Simulation summary

[optB88-vdW//rev-vdW-DF2] CH2CCH* dissociation to CHCCH* + H* at the (110) surface of tungsten (remark: the same calculation in rev-vdW-DF2 missed its lab check): activation barrier from the adsorbed reactant = 1.05 eV
[rev-vdW-DF2] the reaction Ru(tmm)* → Ru* + tmm* on Ru(0001), tmm: trimethylenemethane (remark: this method missed its lab check): activation barrier from the adsorbed reactant = 0.49 eV
[rev-vdW-DF2] reaction Al(C2H5)* → Al* + C2H5* on Al-terminated Al3Ta(110) (remark: this method missed its lab check): activation barrier from the adsorbed reactant = 0.52 eV
[optB88-vdW//rev-vdW-DF2] reaction Co(tmeda)Cl2* → Co(CH3N(CH2)CH2CH2N(CH3)CH3)Cl2* + H* on Al/Co-terminated CoAl(110), tmeda: tetramethylethylenediamine (remark: the same calculation in rev-vdW-DF2 missed its lab check): activation barrier from the adsorbed reactant = 0.75 eV, energy of the transition state relative to the gas-phase reactant = -1.29 eV
[optB88-vdW//rev-vdW-DF2] the reaction CCHCO* → CHC* + CO* on Rh(111) (remark: the same calculation in rev-vdW-DF2 missed its lab check): activation barrier from the adsorbed reactant = 0.55 eV
[RPBE//rev-vdW-DF2] the reaction Ir(CO)3* → Ir(CO)2* + CO* on Si-terminated IrSi(011) (axes b < a < c): activation barrier from the adsorbed reactant = 0.50 eV
[RPBE//rev-vdW-DF2] reaction Ti(N(CH3)2)(NH)* → Ti(N(CH3)2)* + NH* on N/Ti-terminated TiN(100) (remark: the saddle has no imaginary mode on a rigid slab): activation barrier from the adsorbed reactant = 2.50 eV
[optB88-vdW//rev-vdW-DF2] the reaction MoCp(CO)(NO)* → Mo(CO)(NO)* + (Cp)* on Mo(321) (remark: the same calculation in rev-vdW-DF2 missed its lab check; the barrier may be too low, as DFT didn't follow the whole path; the saddle is mainly another motion than the bond's breaking): activation barrier from the adsorbed reactant = 0.31 eV
[optB88-vdW//rev-vdW-DF2] CH3C(CH)(CH2)NH2* decomposition to CH3C(C)(CH2)NH2* + H* over Mo/N-terminated β-Mo2N(001) (remark: the same calculation in rev-vdW-DF2 missed its lab check): activation barrier from the adsorbed reactant = 0.38 eV
[r²SCAN+rVV10//rev-vdW-DF2] the reaction Al(CH3CH(CH2)CH3)3I* → Al(CH3CH(CH2)CH3)2I* + CH3CH(CH2)CH3* on Al-terminated Al3Ti(110) (remark: the same calculation in rev-vdW-DF2 missed its lab check): activation barrier from the adsorbed reactant = 0.97 eV
[rev-vdW-DF2] the reaction cyclo[CH(SiI2)CHCHCHCH]* → (Cp)* + SiI2* on Si-terminated PtSi(011) (axes b < a < c) (remark: this method missed its lab check): activation barrier from the adsorbed reactant = 1.10 eV
[rev-vdW-DF2] CH3NC(CH3)NCH* dissociation to CH3NC(CH3)NC* + H* at the (111) surface of iridium (remark: this method missed its lab check): activation barrier from the adsorbed reactant = 0.82 eV
[optB88-vdW//rev-vdW-DF2] the reaction Al(CH3CH(CH2)CH3)Br2* → AlBr2* + CH3CH(CH2)CH3* on Al/Sc-terminated Al3Sc(111) (remark: the same calculation in rev-vdW-DF2 missed its lab check): activation barrier from the adsorbed reactant = 1.08 eV, energy of the transition state relative to the gas-phase reactant = -1.12 eV
[rev-vdW-DF2] CH2OH(a) → CHOH(a) + H(a) on the Si-terminated (110) face of Mo3Si (remark: this method missed its lab check): activation barrier from the adsorbed reactant = 0.94 eV
[RPBE//rev-vdW-DF2] the reaction Al(CH2CHCH2)(N(CH3)2)2* → Al(CH2CHCH2)(N(CH3)2)* + N(CH3)2* on Al/Rh-terminated RhAl(110): activation barrier from the adsorbed reactant = 0.74 eV, energy of the transition state relative to the gas-phase reactant = -0.33 eV
[optB88-vdW//rev-vdW-DF2] *SiBr4 → *SiBr3 + *Br on C54-TiSi2(111) (Si-terminated) (remark: the same calculation in rev-vdW-DF2 missed its lab check): activation barrier from the adsorbed reactant = 0.40 eV, energy of the transition state relative to the gas-phase reactant = -0.20 eV